DFT results

Li-Pd-Sn compound Li3Pd2Sn (space group Fddd) / DFT-r2SCAN / unscreened Drude ħω_p: 4.84 eV / minimum unscreened ħω_p over polarizations: 3.98 eV / ħω of the lowest plasmon: 9.52 eV / plasmonic FOM (−Re ε/Im ε) at 633 nm: 0.55 / solar energy absorption of an opaque layer: 39 % / visible light transmittance of a 10 nm film: 40 %
thorium nickel silicide Th3Ni4Si4 (space group Immm) / DFT-r2SCAN / density of states at the Fermi energy: 0.60 per eV per atom